crystal  space group  case  functional  frequency below which heat is carried (50%) [cm-1]  frequency below which heat is carried (90%) [cm-1]
CaAl4Te7  Pmn21  at 300 K  r²SCAN+rVV10  26  83
Sr2VO4Cl  Pbcm  at 300 kelvin  r2SCAN  57  178
Ni2PdF6  P-31m  at 600 kelvin  r²SCAN+U  66  160
CaIr2P2  P3221  at 300 kelvin  r2SCAN  47  104
TbAl3(BO3)4  R32  at 300 K  r2SCAN  107  287
K2CdSn  Cmcm  at 300 kelvin  r2SCAN  27  86
LaFeAsO (La-1111)  P4/nmm  at 600 kelvin  r2SCAN  64  334
Cs3P6N11  P4132  at 600 K  r2SCAN  68  654
M-type gadolinium tantalate  C2/c  at 300 kelvin  r2SCAN  64  282
WMo3Te2Se6  P-6m2  at 300 K  r²SCAN+rVV10  64  115
LaZnAsO  R-3m  at 300 kelvin  r2SCAN  48  103
LiZrNiGa  F-43m  at 300 K  r2SCAN  118  171